Q: What does r2SCAN meta-GGA give for AlAs (F-43m) with Be replacing 1.56% of the Al atoms (3.4×10²⁰ cm⁻³) (neutral dopants on a regular lattice, r2SCAN cell of the dopant-free crystal, SOC off) (remark: not checked against measurements)?
A: The Fermi level position below the valence band maximum is 0.090 eV and the E_C − E_F is 1.879 eV.

Task: estimate the LAK on r²SCAN geometries result for Mg-doped GaAlAs2 (P-4m2, 3.12% of Al sites substituted, 3.4×10²⁰ cm⁻³) (ordered-alloy model without spin-orbit coupling, periodic arrangement of neutral dopant atoms, undoped bulk r2SCAN cell dimensions) (remark: not checked against measurements).
Answer: Fermi level position below the valence band maximum 0.113 eV and E_C − E_F 1.891 eV

Task: estimate the HSE06 on r²SCAN geometries result for InSb (F-43m) with C replacing 6.25% of the Sb atoms (9.0×10²⁰ cm⁻³) (non-SOC calculation, ordered array of charge-neutral dopants, undoped r2SCAN+rVV10 cell parameters) (remark: not checked against measurements; the doped cell's gap is inverted).
Answer: Fermi level position below the valence band maximum 0.273 eV and E_C − E_F 0.223 eV

Task: estimate the TASK on r²SCAN geometries result for substitutional Si_(1−x)Be_x (Fd-3m, x = 3.12%, [Be] = 1.5×10²¹ cm⁻³) (neutral dopants on a regular lattice, r2SCAN cell of the dopant-free crystal, SOC off) (remark: not checked against measurements).
Answer: distance of the Fermi level below the top of the valence band when as many holes are added to the undoped host's rigid bands 0.673 eV and rigid-band density of states at the Fermi level of the undoped host at the same hole concentration 7.9e+21 per eV per cm³